First-principles data

When reacted MoO2Cl2 (turned into Cl2HMoO2 (with H from the slab, on Si)) on Si(110) slab with every first-layer Si singly terminated by H (surface coverage 0.80 nm⁻²) is calculated with r2SCAN on r2SCAN+rVV10 geometries (remark: other products may be lower), the ΔE<sub>vac</sub> (adsorbate-covered minus adsorbate-free surface) is 0.66 eV.
When intact adsorbed SiF2 on Si<sub>3</sub>N<sub>4</sub>(0001) (β phase, NH<sub>2</sub>: 6.0 nm⁻², NH: 6.0 nm⁻²) (surface coverage 0.67 nm⁻²) is calculated with r2SCAN on r2SCAN+rVV10 geometries (remark: at best metastable, as a reacted form is lower), the ΔE<sub>vac</sub> (adsorbate-covered minus adsorbate-free surface) is 1.06 eV.
We ran r2SCAN on r2SCAN+rVV10 geometries on intact adsorbed benzotriazole on α-cristobalite SiO2(101) with 4.9 single silanols per nm² (coverage 0.61 per nm²) and found that its ΔE<sub>vac</sub> (adsorbate-covered minus adsorbate-free surface) is -0.35 eV.
When reacted SiMe3F (split into C2H6FSi (on Al and O) and CH3 (on Al)) on clean α-Al<sub>2</sub>O<sub>3</sub>(0001) (surface coverage 0.73 nm⁻²) is calculated with r2SCAN on r2SCAN+rVV10 geometries (remark: other products may be lower), the ΔE<sub>vac</sub> (adsorbate-covered minus adsorbate-free surface) is -0.14 eV.
When the adsorbed product of the step O-H* + O-Hf(C5H5)(NMe2)2* → (O)2Hf(C5H5)(NMe2)* + HNMe2 (earlier: HfCp(NMe2)3 binds at O-H and loses NMe2 as HNMe2) on monoclinic HfO<sub>2</sub>(-111) hydroxylated to 2.3 bridged and 2.3 terminal OH groups/nm² (surface coverage 0.76 nm⁻²) is calculated with r2SCAN on r2SCAN+rVV10 geometries (remark: the product may have lower forms), the ΔE<sub>vac</sub> (adsorbate-covered minus adsorbate-free surface) is -0.34 eV.
When reacted Si2H6 (split into SiH3 (on O) and SiH3 (on Zr)) on clean monoclinic ZrO<sub>2</sub>(-111) surface (surface coverage 0.75 nm⁻²) is calculated with r2SCAN on r2SCAN+rVV10 geometries (remark: other products may be lower), the ΔE<sub>vac</sub> (adsorbate-covered minus adsorbate-free surface) is 0.22 eV.
We ran r2SCAN on r2SCAN+rVV10 geometries on intact adsorbed CO2 on bare AlN(10-10) (coverage 1.08 per nm²) and found that its ΔE<sub>vac</sub> (adsorbate-covered minus adsorbate-free surface) is 0.59 eV.